Zr_1 on Ir(111)
functional: r²SCAN+rVV10
distance to the nearest Ir atom (at the easiest hop's saddle): 2.42 Å
height above the clean surface's outermost atom (at the easiest hop's saddle): 1.97 Å
Bader charge (at the easiest hop's saddle): 1.48 e
magnitude of its Hirshfeld spin moment (at the easiest hop's saddle): 0.00 μB

W monomer on Cu(111) with a quarter of the first-layer atoms replaced by Ir
functional: r²SCAN+rVV10
remark: the adatom is metastable, as it's lower once it enters or rearranges the surface; the added element's arrangement is assumed
distance to the nearest Ir atom (at its lowest site): 2.25 Å
height above the clean surface's outermost atom (at its lowest site): 1.85 Å
Bader charge (at its lowest site): 0.52 e
magnitude of its Hirshfeld spin moment (at its lowest site): 2.27 μB